Ba2HgZnN2 in I4/mmm / DFT (r2SCAN) / formation energy: 0.0 eV/atom
AgBiBr6Rb2 in Fm-3m / r2SCAN+rVV10 / formation energy: -1.2 eV/atom
AsSn in Pm-3m / r2SCAN+rVV10 / formation energy: 0.3 eV/atom
Au4NaSr in P6/mmm / DFT-PBEsol / formation energy: -0.4 eV/atom
CaH2Pd in P4/mmm / DFT (r2SCAN) / formation energy: -0.6 eV/atom
RbBiSe2 in R-3m / r2SCAN+rVV10 / formation energy: -0.9 eV/atom
Se2ThY in R-3m / DFT (r2SCAN) / formation energy: -1.9 eV/atom
Nb3Te2 in I4/mmm / vdW-DF-cx / formation energy: -0.4 eV/atom
AsAuGe in P2_13 / DFT-PBE / formation energy: 0.0 eV/atom
NaRaBaO in Cmm2 / r2SCAN+rVV10 / formation energy: -1.4 eV/atom
RbHClF in Ima2 / DFT (r2SCAN) / formation energy: -1.9 eV/atom
BiDyO3 in R3c / DFT (r2SCAN) / formation energy: -2.6 eV/atom